First-principles data

Task: estimate the r2SCAN+rVV10 result for the band of the umbrella of CH3 bonded to Si (3 modes per cell) at the reacting site before the step O-SiMe3* + ZrCp(NMe2)3 → O-Zr(C5H5)(NMe2)2* + SiMe3(NMe2) (earlier: SiMe3(NMe2) binds at O-H and loses NMe2 as HNMe2) on (101)-oriented alpha-cristobalite SiO₂ with 4.9 Q3 Si-OH surface sites per nm² (in-plane cell area of 1.6 nm²) (remark: not checked against measurements).
Answer: absolute IR intensity A per cell (E-field perpendicular to the surface) 19 km/mol